{"formula": "second intermediate in the aqueous oxidation of the Ge-Si bond of Ge(SiH3)F2-SiH3 (a cluster model of SiGe) by HO2⁻", "case": "3 further explicit waters, etchant at 1 mol/L, multistep oxidation; at this point: with the bond broken and nothing in its place", "xc": "B3LYP-D4/C-PCM", "length of the Ge–Si bond to the leaving group [Å]": 4.019}
{"formula": "the gas-phase dissociative electron attachment e⁻ + SbH2(iPr) → SbH2 + iPr⁻", "xc": "r2SCAN-D4//ωB97X-D3(BJ)", "remark": "not checked against measurements", "0 K thermochemical limit for the reaction [eV]": 2.28}
{"formula": "amorphous indium gallium zinc oxide with an atomic ratio of In:Ga:Zn = 5:1:6", "case": "In atom (bonded to 5 O and 1 H; to 5 O without the defect; 2.02 Å from the defect) at an O vacancy holding two H (charge 0; as two H on metals; the missing O was bonded to 3 In; nearest metals In at 2.0 Å, In at 2.4 Å, In at 2.5 Å, In at 2.6 Å and In at 3.1 Å)", "xc": "r2SCAN", "remark": "not checked against measurements; a learned potential made the glass; includes a lasting rearrangement of the glass; with the core hole its sign may differ", "In 1s XPS binding energy shift (initial-state approximation) referenced to the mean of all In sites in the defect-free film [eV]": -0.17, "initial-state In 1s core-level shift (CLS) from the same atom's binding energy in the pristine structure [eV]": -0.27}
{"formula": "gaseous InOBr", "case": "name: bromooxoindium", "xc": "ωB97X-D3(BJ)", "zero-point vibrational energy [eV]": 0.085}